1. the aqueous cleavage of the Ge-O bond of Ge(OH)F2-OSiH3 (a cluster model of SiGe's oxide) by HF with H3O⁺, 3 further explicit waters, etchant at 1 mol/L, its parts already together, associative path: ωB97M-V/SMD//B3LYP-D4 (remark: this method missed its lab check) ΔGRC relative to isolated reactants (T = 25 °C) 28.4 kJ mol⁻¹, Gibbs energy change from the separated reactants to the first intermediate (adduct) at 25 °C 3.4 kJ mol⁻¹, free energy of the second transition state (Ge–O bond formation and hydrogen transfer) with respect to the isolated reactants at 25 °C 23.8 kJ mol⁻¹, relative Gibbs energy of the adduct INT2 (25 °C, separated reactants as zero) -17.2 kJ mol⁻¹, ΔG(INT3, adduct) vs. separated reactants at 25 °C -7.6 kJ mol⁻¹, G(TS4) − G(separated reactants) for Ge-O cleavage at 25 °C 25.5 kJ mol⁻¹